First-principles data

Q: What does rev-vdW-DF2//r²SCAN+rVV10 give for the reaction O-VCl3* + H2O + H2O → O-VCl2(OH)* + HCl + H2O (co-reactant's ligand exchange; following O-H* + VCl4 → O-VCl3* + HCl; the grafted V is bonded to one O and one OH of the surface) on α-cristobalite SiO2(101) with 4.9 single silanols per nm² (1.63 nm² cell) (remark: not checked against measurements)?
A: The co-adsorption energy of both molecules before reaction, negative if bound is -1.46 eV, the energy of the separated products relative to the separated reactants is 0.04 eV, the energy change from separated reactants to products still adsorbed on the surface is -0.70 eV and the ΔE_des for release of both gas-phase products is 0.74 eV.